Hf3ZrPd2 (P4mm) by r2SCAN => unscreened free-electron (Drude) plasma energy 4.45 eV, smallest principal value of unscreened ħω_p 3.91 eV, lowest plasmon energy 12.79 eV, localized surface plasmon resonance quality factor −ε1/ε2 at 633 nm 0.08, solar absorptance of an opaque sample 41 %, VLT (10 nm film) 19 %
GaZnRhSr (R3m, rhombohedral) by r2SCAN => average QTAIM charge of Sr 1.36 e, average QTAIM charge of Rh -1.25 e, average QTAIM charge of Zn -0.13 e, average QTAIM charge of Ga 0.01 e
MgSc3 (Immm, orthorhombic) by r2SCAN => average QTAIM charge of Mg -1.17 e
LaCo3Si2 (P6/mmm) by r2SCAN => absorption cross section per unit volume of a small sphere in water from 400 to 700 nm 19 μm²/μm³, absorption cross section per unit volume of a small sphere in water from 700 to 1350 nm 5.3 μm²/μm³
CrMoV2 (R-3m, rhombohedral) by r2SCAN => reflectance trough wavelength 710 nm, reflectivity at the dip 57 %
SrV2O10As2 (P212121, orthorhombic) by HSE06 => computed minimum vertical gap between the valence and conduction bands 2.94 eV
Au4ScCa3 (P4/mmm, tetragonal) by r2SCAN => computed band gap in the presence of spin-orbit coupling 0.00 eV
Ga3Cu4MgCa2 (P-4m2, tetragonal) by r2SCAN => 450 nm reflectance 63 %, 550 nm reflectance 75 %, 633 nm reflectance 74 %, 650 nm reflectance 76 %
Rh3B2 (R-3c) by r2SCAN => rhodium 4d occupation number per atom 8.2, Rh 4d-band center vs. EF (occupied states) -2.92 eV, boron 2p occupation number per atom 2.3, B 2p-band center vs. EF (occupied states) -4.66 eV
BaPtSn2 (R-3m) by r2SCAN => barium 5p occupation number per atom 6.0, Ba 5p-band center vs. EF (occupied states) -13.98 eV, platinum 5d occupation number per atom 9.1, Pt 5d-band center vs. EF (occupied states) -3.30 eV, tin 5s occupation number per atom 1.6, Sn 5s-band center vs. EF (occupied states) -7.29 eV
Pd7Mg4Si6 (Im-3m, cubic) by r2SCAN (remark: metallic, and in good metals electrons carry most of the heat) => bulk/shear modulus ratio 1.76, longitudinal wave speed cL 5.89 km s⁻¹, shear wave velocity 3.35 km s⁻¹, average sound speed v_avg 3.72 km s⁻¹, TD 446 K, minimum lattice contribution to the thermal conductivity 1.1 W/m·K
Cd3ZnO4 (P-43m) by r2SCAN => average QTAIM charge of Cd 1.19 e, average QTAIM charge of Zn 1.28 e, average QTAIM charge of O -1.22 e
AuRbGeS3 (C2/m, monoclinic) by r²SCAN+rVV10 => average Bader volume of Rb 30.0 Å³, average Bader volume of Au 30.5 Å³, average Bader volume of Ge 12.6 Å³, average Bader volume of S 29.9 Å³
Ta3AlTe6 (Pnma, orthorhombic) by r²SCAN+rVV10 => D(EF) with spin-orbit interaction 0.49 per eV per atom
Ca3C3I2 (Cmcm, orthorhombic) by r2SCAN => nearest-neighbour spacing d(C–C) 1.34 Å, nearest-neighbour bond length d(Ca–C) 2.56 Å, nearest-neighbour bond length d(Ca–I) 3.06 Å
Sn4Cu4Gd3 (Immm, orthorhombic) by r2SCAN => ρλ figure of merit along the worst transport axis 49.1 ×10⁻¹⁶ Ω m²